{"formula": "Sn₃V₂O₈", "sg": "C2, no. 5", "case": "isolated sheet, 3-layer-thick film", "xc": "rev-vdW-DF2", "IP [eV]": 5.77}
{"formula": "Hg2SSe", "sg": "P3m1", "case": "neutral Hg vacancy (next to 1 S and 3 Se), 36-atom cell", "xc": "GGA-PBE", "calculated electronic gap between occupied and empty levels [eV]": 0.000}